{"formula": "InBr₃", "sg": "C2/m, no. 12", "observed": "density 4.75 g/cm³, cohesive energy 2.59 eV per atom (heats of formation)", "xc": "r2SCAN+rVV10", "density [g/cm³]": 4.76, "energy above competing phases [meV/atom]": -202, "cohesive energy [eV/atom]": 2.78}